Crystal	Space group	Case	Functional	Remark	Trap level Et − Ev (0/−) [eV]	Trap depth Ec − Et (0/−) [eV]
α-quartz SiO2	P3221	Ag on Si's site, net spin 1 μB at charge 0 and 0 μB at charge -1	r2SCAN meta-GGA	this method missed its lab check	1.72	4.89